Calculated properties

Compound; Space group; System; Theory; Surface energy σ [J m⁻²]
AuAg; No. 74; (001) face, film thickness 16.2 Å; r2SCAN meta-GGA; 1.05